Computed values

Task: estimate the WC result for ZrSi5C3Ge3 [P3m1].
Answer: average DOS within approximately ±0.4 eV of the Fermi level 0.243 states/eV per atom